Calculated properties

r2SCAN+rVV10 run on clean tungsten (110) surface, reaction Hf(MeCp)2Me(OMe) → C14H19HfO* + H* (by C-H scission; Hf(MeCp)2Me(OMe) = methoxo(methyl)bis(methylcyclopentadienyl)hafnium) at a full inhibitor layer of acetylacetone (enol) (bound by Hacac → C5H7O2* + ½ H2; 2.7 per nm²), cell footprint 1.48 nm² (remark: an unconfirmed saddle) finished: reacting C-H distance at the transition state = 1.63 angstrom, reacting H-W distance at the transition state = 2.38 angstrom, reacting C-W distance at the transition state = 2.49 angstrom
DD-r2SCAN run on baddeleyite (zirconium(IV) oxide), W(Zr) defect, net spin moment: 2 μB for charge 0, 3 μB for charge -1 (remark: the host also self-traps holes; such values missed their lab check) finished: emission bandwidth at 0 K for hole capture by a center of charge -1 = 0.49 eV
r²SCAN run on amorphous Ga-Zn-O with Ga:Zn = 1:2, O atom (bonded to 4 Zn; 3.08 Å from the defect) at an O vacancy holding one H (charge +1; as H on metal; the missing O was bonded to 4 Zn; nearest metals Zn at 1.8 Å, Zn at 2.0 Å, Zn at 2.5 Å, Zn at 3.0 Å and Ga at 3.0 Å) (remark: such values missed their lab check; a learned potential made the glass) finished: NQCC C_Q for ¹⁷O = -2.25 MHz, electric field gradient asymmetry parameter = 0.14
r²SCAN run on a Si dangling bond (backed by two C and one N) near the interface of nitrided SiO2 on 4H-SiC(11-20), 0.6 Å into the 4H-SiC from interface 2, total charge 0, reaction: Si• + H2 → Si-H + H (remark: one path at one site in one model; the same calculation in HSE06 missed its lab check) finished: energy change from the isolated neutral dangling bond and gaseous H₂ to the initial state = 0.38 eV, ΔE(∞), reactants and products each at infinite separation = 0.73 eV
DD-r2SCAN run on bixbyite Y2O3, Mn on Y's site, in its lowest form at each charge (remark: not checked against measurements) finished: trap level Et − Ev (+/0) = 2.46 eV, pressure coefficient of the energy separation from the VBM up to the (+1/0) level = 44 meV/GPa, pressure coefficient of EC − ε(+1/0) = -15 meV/GPa
r2SCAN+rVV10 run on one Na atom on free-standing pristine monolayer 1H-MoS2, at 2% biaxial tension, where it lands (remark: the spin state depends on the k-mesh) finished: atomic moment of sodium by Hirshfeld analysis = 0.00 Bohr magnetons, total magnetisation = 1 Bohr magnetons
transition-state theory on CCSD(T)//PBE0-D3(BJ) run on gas-phase reaction Al(tBu)3 → AlH(tBu)2 + Me2C=CH2 (remark: not checked against measurements) finished: log10 k_uni (s⁻¹) in the high-pressure limit at 200 °C = -1.3, log10 k_uni (s⁻¹) in the high-pressure limit at 300 °C = 1.2, log10 k_uni (s⁻¹) in the high-pressure limit at 400 °C = 3.0
HSE06-D3(BJ)//r2SCAN+rVV10 run on Si(100)-2×1 slab with one OH on every dimer atom on one side of the row and one H on every dimer atom on the other, reaction O-H* + BCl3 → O-BCl2* + HCl (first ligand exchange), calculated in a cell of 1.18 square nanometers (remark: its k-points omit Γ, so the gap may be too wide) finished: theoretical pre-reaction bandgap of the thin slab with surface states included = 1.99 eV, energy of the slab's highest occupied state with respect to vacuum prior to reaction = -5.25 eV, energy of the slab's lowest unoccupied state relative to the vacuum level before reaction = -3.26 eV, theoretical E_LUMO − E_HOMO of the thin slab in the TS configuration (surface states counted) = 1.99 eV, theoretical electronic gap of the thin slab model with its surface states following the reaction and release of any volatile product = 2.00 eV, highest occupied level of the slab relative to the vacuum level after the reaction and removal of any gaseous product = -5.58 eV